Calculated properties

Crystal & Space group & System & Theory & Remark & Result \\
\hline
amorphous SiO2 with 4.1 OH per nm² & - & Si atom (in SiH; bonded to H, and to 3 O of the surface) of the adsorbed product of the step O-H* + (O)2SiHCl* → (O)3SiH* + HCl (earlier: SiHCl3 binds at O-H and loses Cl as HCl, then the grafted group loses Cl as HCl to another O-H), coverage 0.69 per nm² & r2SCAN on r2SCAN+rVV10 geometries & one small patch, and a learned potential made the glass; the surface is metastable, as it has a lower form; the product may have lower forms & ground-state Bader charge of Si 3.08 e; Bader charge on Si in the core-hole state, including the charge of the hole 2.97 e; adsorbate Bader electron gain in the core-hole state (overstates charge transfer) 0.60 \\
the reaction Ru(acac)(CO)2* → Ru(acac)(CO)* + CO* on Ru(10-11) & - & acac: acetylacetonate & harmonic transition-state theory on optB88-vdW//rev-vdW-DF2 & the same calculation in rev-vdW-DF2 missed its lab check on barriers; only an estimate, as no saddle converged & 200 °C forward rate constant, log10(k/s⁻¹) 12.1; 300 °C forward rate constant, log10(k/s⁻¹) 12.3; 400 °C forward rate constant, log10(k/s⁻¹) 12.3; log10 of the site-normalized backward rate constant in s⁻¹ at unit coverages, 300 °C 10.1 \\
slab of Si(111) whose top-layer atoms are each capped with one H & - & etch step (*Si)3Si(OH) + H2O(g) → (*Si)2Si(OH)2 + *SiH (H2O breaking the Si-Si back bond), A$_{cell}$ = 1.15 nm² & HSE06-D3(BJ)//r2SCAN+rVV10 with a CCSD(T) cluster correction & r2SCAN+rVV10 missed its lab check on barriers & activation energy from the adsorbed state 2.18 eV; transition state energy E$_{TS}$ referenced to the free reactants 1.79 eV; E$_{a}$ (reverse) 1.91 eV \\
[Co(H$_{2}$O)$_{6}$]^3+ + C$_{6}$H$_{5}$N$_{3}$ <=> [Co(C$_{6}$H$_{5}$N$_{3}$)(H$_{2}$O)$_{5}$]^3+ + H$_{2}$O (aqueous) & - & ligand, in any protonation state: benzotriazole & PBE0-D3(BJ)/SMD//B3LYP-D4 with 12 explicit outer waters & the same calculation in ωB97M-V/SMD missed its lab check; the method's mean absolute error on like measurements is 2.2 log units & lg K for complex formation at 25 °C 3.5 \\
amorphous In-Ga-Zn-O (In:Ga:Zn = 3:1:2) & - & O atom (bonded to 3 In and 1 Zn; to 3 In and 1 Ga without the defect; 1.74 Å from the defect) at an O vacancy (charge +2; the missing O was bonded to 3 In and 1 Zn; nearest metals Zn at 1.9 Å, In at 1.9 Å, In at 2.6 Å, In at 2.9 Å and In at 3.0 Å) & HSE06 on r2SCAN geometries & such values missed their lab check; a learned potential made the glass & NQCC C_Q for ¹⁷O -2.10 MHz \\
the gas-phase ion-pair formation e⁻ + SiCl3(dmae) → SiCl3⁻ + dmae⁺ (rearranged) + e⁻ & - & dmae: 2-dimethylaminoethoxo & ωB97M-V//ωB97X-D3(BJ) & not checked against measurements & thermodynamic threshold energy at 0 K 6.94 eV \\
PF$_{3}$* on Co(0001) & - & - & detailed balance with unit sticking on r2SCAN+rVV10//rev-vdW-DF2 & the same calculation in rev-vdW-DF2 missed its lab check on binding energies & log10(k$_{des}$/s⁻¹) at 200 °C -1.5; log10(k$_{des}$/s⁻¹) at 300 °C 1.6; log10(k$_{des}$/s⁻¹) at 400 °C 3.8 \\
anatase TiO$_{2}$ & - & H-for-O substitution ($\mathrm{H_{O}}$) & r2SCAN with HSE06 band edges & a further charge may be stable; this method missed its lab check & upper limit of the stable charge-state range 1 e; lowest stable charge state q 0.00 e \\
step TiF$_{4}$* + H* → TiF$_{3}$* + HF* on Al$_{3}$Ti(110) with Al termination & - & - & r2SCAN+rVV10//rev-vdW-DF2 & the same calculation in rev-vdW-DF2 missed its lab check; may include the slab's own magnetism; the saddle is only one stage's, and another may be higher; DFT didn't follow the whole path & barrier height from the separately adsorbed reactants 2.38 eV \\
bare Mo(110) surface & - & reaction [C4H9S]* + MoOF4 → F* + [C4H9S]MoOF3* at a full inhibitor layer of butanethiol (bound by BuSH → C4H9S* + ½ H2; 5.9 per nm²), less one molecule per cell,, lateral cell area 1.54 nm², under 10 Pa of gas & transition-state theory on r2SCAN+rVV10 & not checked against measurements; a structure isn't fully relaxed; from a constrained structure, not a true saddle; the adsorbed precursor is ionized, so this holds only at about one per cell; the top may be a constrained point on the way into the layer; with estimated vibrations & Arrhenius activation energy of the reaction from the adsorbed state at 400 °C 0.14 eV; log10 of the prefactor of the reaction from the adsorbed state in s⁻¹ at 400 °C 12.2; log10(k/s⁻¹) from the adsorbed state at 400 °C 11.1 \\
monoclinic HfO2 & P21/c & interstitial C, net spin 0 μB at charge +2 and 1 μB at charge +1 & r2SCAN + one-dimensional multiphonon theory with HSE06 coupling & from an extrapolated curve; other routes probably dominate; depends on where the coupling is taken; such values missed their lab check badly, and real capture can be far faster & electron capture cross-section σ$_{n}$ at 300 K via direct multiphonon emission, defect charge q = +2 before capture 3.7e-15 cm² \\
Ti$_{5}$Si$_{3}$ & P6$_{3}$/mcm & Zn-for-Ti substitution ($\mathrm{Zn_{Ti}}$), lowest of the nonequivalent sites, elemental-reference or zero-vacancy-energy bounds for the rich limits, equilibrium with other compounds disregarded & RPBE on r2SCAN geometries & not checked against measurements & heat of solution of bulk zinc at the Ti-rich limit 1.74 eV; heat of solution of bulk zinc at the Si-rich limit 0.54 eV \\
model native oxide of Mo: a-MoO$_{3}$, 4.1 OH nm⁻² & - & reaction [C6H6N]* + Hf(NMe2)4 → NMe2* + [C6H6N]Hf(NMe2)3 (Hf(NMe2)4 = tetrakis(dimethylamido)hafnium) at a full inhibitor layer of aniline (bound by aniline + OH* → C6H6N* + H2O; 2.7 per nm²), in-plane cell area 1.46 nm² & optB88-vdW//r2SCAN+rVV10 & not checked against measurements; a structure isn't fully relaxed; an inhibitor lifts off the surface, over an unknown barrier; from a constrained structure, not a true saddle; its electronic state is in doubt; one patch of a glass that a learned potential made & ΔE$_{TS}$ (vs. separated reactants) -1.11 eV; activation barrier from the adsorbed state 0.92 eV \\
beta-Si$_{3}$N$_{4}$ & - & interstitial N ($\mathrm{N_{i}}$), charge 0, spin 1/2, about Cs symmetry, nucleus: N with 3 Si at 1.71 to 1.74 Å, 3.7 Å from the atom with the most spin, mean of 2 alike & DD-PBE0 on HSE06 geometries & - & a$_{iso}$(¹⁴N) 5.21 MHz; dipolar hyperfine coupling T of ¹⁴N (A∥ = A$_{iso}$ + 2T) 1.24 MHz; C$_{Q}$(¹⁴N) -2.32 MHz; site spin magnetisation (Voronoi-cell integration) 0.021 electrons \\
gas-phase silylation Ir(MeCp)(cod) + SiH4 → Ir(SiH3)(cod) + MeCpH & - & MeCpH: 1-methylcyclopentadiene, cod: 1,5-cyclooctadiene & PBE0-D3(BJ)//ωB97X-D3(BJ) & not checked against measurements & 298 K enthalpy of the transition structure for elementary step 1 of 2 on the singlet PES relative to infinitely separated reactants 92.6 kJ/mol \\
wurtzite Al$_{0.75}$Sc$_{0.25}$N(0001) capacitor with short-circuited Mo(110) electrodes & - & t = 8 cation layers, ordered zigzag chains of minority cations, bcc Mo strained to film, monodomain, abrupt interfaces & r2SCAN+rVV10 & not checked against measurements; the electrode is strained by up to 6.3% & out-of-plane electric field E$_{z}$ inside the film (negative if antiparallel to P) 4.6 MV/cm \\